PBEsol gives a neutral O vacancy (site 2 of 4) in ordered Hf0.5Ti0.5O2 in C2/m, #12 (36-atom host supercell, chemical potentials taken from the elemental phases) an E_f of 5.87 eV.

PBE+D3(BJ) gives a 2D sheet of ordered Sn0.5Ge0.5Se2 in P2/m, #10 (thickness 1 layer) a computed bandgap of 0.23 eV.

PBE gives ordered Si0.5Sn0.5 (11-20) in P3m1, #156 (4.3 Å thick hydrogen-passivated film) a nucleus-to-nucleus film thickness excluding hydrogen atoms of 2.467 Å and a closest contact distance among atoms other than hydrogen of 2.369 Å.

PBEsol gives PtBiSb in R3, #146 an E_f of -0.37 eV per atom.

PBE predicts that YInSc4AlN7 in Imm2, #44 has an average volume per atom of 11.9 Å^3/atom.

PBE+D3 predicts that a neutral S vacancy in a sheet of ordered InSe0.5S0.5 (supercell of 36 atoms) (remark: doubtful) has an E_vac − E_CBM of 4.76 eV.

LDA gives Cl on the Se site in Sn3SeTe2 in P-3m1, #164 (1 of 4 replaced) (remark: doubtful) a total spin moment m_s of the cell of 0.000 μ_B and a maximum site-projected spin moment of 0.000 μ_B.

LDA gives Sr2CuO4 (001) in I4/mmm, #139 (12.1 Å thick film) a work function of 4.11 eV.